Calculated properties

- LiGe in P4/mmm, compare: structure: PBE against the same structure ΔE_PBE relative to the trial's reported lower-energy structure 11 meV per atom